DFT results

Crystal; Case; Method; O–H bond length of the H with the most positive partial charge [Å]; ZPE [kJ mol⁻¹]; Coordination number of Ru
[Ru(C₃H₂O₄)₂(OH)(H₂O)]2− in water; "octahedral, doublet, ligand bound by 4 carboxyl O; ligand, in any protonation state: malonate"; B3LYP-D4/C-PCM with no outer waters; 0.972; 389.6; 6